r2SCAN run on amorphous Co71Fe15Zr8Ta6 (remark: a learned potential made the glass) finished: mass density = 9.185 g/cm^3, mean coordination number = 12.6, average bond length = 2.607 Å, energy of formation from the elements = 0.0194 eV per atom
a learned potential run on amorphous (SiO2)0.942(Ta2O5)0.058 finished: mass density = 2.734 g/cm^3, number density (ρN) = 64.70 atoms/nm³, average cation CN = 4.114
r2SCAN+rVV10 run on amorphous (Bi2O3)0.41(Al2O3)0.23(HfO2)0.361 (remark: a learned potential made the glass) finished: mass density = 7.572 g/cm^3, E = 79.2 GPa, mean coordination of the cations = 5.16, average bond length = 2.127 Å, energy of formation from the elements = -2.42 eV per atom
r2SCAN run on amorphous Co67Hf19Ni14 (remark: a learned potential made the glass) finished: mass density = 10.69 g/cm^3, mean coordination number = 12.4, average bond length = 2.622 Å, energy of formation from the elements = -0.0816 eV per atom
r2SCAN+rVV10 run on amorphous (In2O3)0.351(ZnO)0.338(ZrO2)0.176(WO3)0.135 (remark: a learned potential made the glass) finished: mass density = 6.521 g/cm^3, E = 106 GPa, mean coordination of the cations = 5.42, average bond length = 2.094 Å, energy of formation from the elements = -2.09 eV per atom
r2SCAN+rVV10 run on amorphous In15As27S58 (remark: a learned potential made the glass) finished: mass density = 3.685 g/cm^3, E = 23.2 GPa, mean coordination number = 2.98, average bond length = 2.441 Å, energy of formation from the elements = -0.272 eV per atom
r2SCAN run on amorphous W63Cu27Hf10 (remark: a learned potential made the glass) finished: mass density = 16.01 g/cm^3, mean coordination number = 12.5, average bond length = 2.819 Å, energy of formation from the elements = 0.352 eV per atom
r2SCAN+rVV10 run on amorphous (Al2O3)0.5(Y2O3)0.5 (remark: a learned potential made the glass) finished: mass density = 4.256 g/cm^3, E = 119 GPa, mean coordination of the cations = 5.41, average bond length = 2.102 Å, energy of formation from the elements = -3.54 eV per atom
r2SCAN+rVV10 run on amorphous Si42Ge21Se37 (remark: a learned potential made the glass) finished: mass density = 3.717 g/cm^3, E = 46.6 GPa, mean coordination number = 3.25, average bond length = 2.373 Å, energy of formation from the elements = -0.0946 eV per atom
r2SCAN+rVV10 run on melt-quenched amorphous Ta₀.₅₅Si₀.₃₈Al₀.₀₇O₂.₂₄ (remark: a learned potential made the glass) finished: mass density = 5.221 g/cm^3, E = 74.7 GPa, mean coordination of the cations = 4.79, average bond length = 1.826 Å, energy of formation from the elements = -2.98 eV per atom
r2SCAN+rVV10 run on amorphous (SnO2)0.552(ZnO)0.299(Al2O3)0.115(Ga2O3)0.034 (remark: a learned potential made the glass) finished: mass density = 5.720 g/cm^3, E = 127 GPa, mean coordination of the cations = 5.20, average bond length = 1.998 Å, energy of formation from the elements = -2.01 eV per atom
r2SCAN+rVV10 run on amorphous (HfO2)0.866(Al2O3)0.07(TiO2)0.064 (remark: a learned potential made the glass) finished: mass density = 8.675 g/cm^3, E = 161 GPa, mean coordination of the cations = 6.17, average bond length = 2.068 Å, energy of formation from the elements = -3.65 eV per atom
r2SCAN+rVV10 run on amorphous (La2O3)0.266(Sc2O3)0.173(TiO2)0.331(ZrO2)0.23 (remark: a learned potential made the glass) finished: mass density = 5.190 g/cm^3, E = 117 GPa, mean coordination of the cations = 6.39, average bond length = 2.244 Å, energy of formation from the elements = -3.69 eV per atom
r2SCAN run on amorphous Fe51Co18Ta17P14 (remark: a learned potential made the glass) finished: mass density = 9.793 g/cm^3, mean coordination number = 12.4, average bond length = 2.622 Å, energy of formation from the elements = -0.0958 eV per atom
r2SCAN+rVV10 run on amorphous Sb60Ge10Te30 (remark: a learned potential made the glass) finished: mass density = 6.010 g/cm^3, E = 28.2 GPa, mean coordination number = 2.95, energy of formation from the elements = 0.0848 eV per atom
r2SCAN+rVV10 run on amorphous (Al2O3)0.724(HfO2)0.276 (remark: a learned potential made the glass) finished: mass density = 4.442 g/cm^3, E = 159 GPa, mean coordination of the cations = 4.86, average bond length = 1.868 Å, energy of formation from the elements = -3.32 eV per atom